Calculated properties

Within r²SCAN, caesium hexafluoroarsenate in R-3m is found to have a ρ_calc of 3.81 g/cm^3, a decomposition energy (negative if stable) of -287 meV/atom and an atomization energy per atom of 3.77 eV/atom. Within r2SCAN+U, CoMoO5P in Pnnm is found to have a ρ_calc of 4.30 g/cm^3 and a decomposition energy (negative if stable) of 35 meV/atom.